harmonic transition-state theory on rev-vdW-DF2 predicts that the surface reaction RuO3(OH)_ads + H_ads → RuO3_ads + H2O_ads on Al-terminated RuAl(100) (remark: this method missed its lab check on barriers; a much lower path may exist; probably too high; only an estimate, as no saddle converged) has a log10 of the forward rate constant in s⁻¹ at 200 °C, per site at unit coverages of -8.5, a log10 of the forward rate constant in s⁻¹ at 300 °C, per site at unit coverages of -4.5, a log10 of the forward rate constant in s⁻¹ at 400 °C, per site at unit coverages of -1.6 and a log10 of the reverse rate constant in s⁻¹ at 300 °C, per site at unit coverages of 4.1.
r2SCAN on r2SCAN+rVV10 geometries gives the reaction Si-H + H2O → Si-OH + H2 of one molecule with one Si-H bond in hydrogenated amorphous silicon carbonitride (SiCN:H) with 21% H (modelled as Si46N32C26H28) (at one 1.49 Å bond picked for a low transition state and for a low product, with the attacked Si bonded to 1 H and 3 N, and the leaving H to 1 Si) (remark: not checked against measurements; the glass is a bond-switching model; this glass's gap and easiest reactions may be those of defects) a reactant complex energy with respect to the isolated molecule and the empty glass of -0.49 eV.
PBE0-D3(BJ)/SMD//B3LYP-D4 with no outer waters predicts that the aqueous conversion of [Co(C2H4NO2)(H2O)4]⁺ (octahedral, quartet, ligand bound by 1 amine N and 1 carboxyl O) to [Co(C2H4NO2)(H2O)3]⁺ (trigonal bipyramidal, quartet, ligand bound by 1 amine N and 1 carboxyl O) (balanced by liquid water; ligand, in any protonation state: glycinate) (remark: not checked against measurements) has a standard Gibbs free energy change at 25 °C of 13.0 kJ/mol.
r2SCAN+rVV10 predicts that the reaction PH3(g) → PH2* + H* (dissociative adsorption; PH2 goes to the Ga atom and H to the P atom) at the two atoms of one dimer (bare Ga and bare P) on pristine mixed-dimer-terminated GaP(001)-2×4 (2.36 nm² surface cell) has a P-Ga bond length of the newly formed bond in the product of 2.34 angstrom and a H-P bond length of the newly formed bond in the product of 1.42 angstrom.